First-principles data

crystal & symmetry & case & method & remark & formation energy E$_f$ [eV] \\
\hline
Ge$_2$La$_2$Mg & P4/mbm & neutral lanthanum-on-magnesium antisite, 30 atoms per supercell, pure elements as reference & SCAN+rVV10 & doubtful: it includes the strain energy of another functional's geometry & 0.37 \\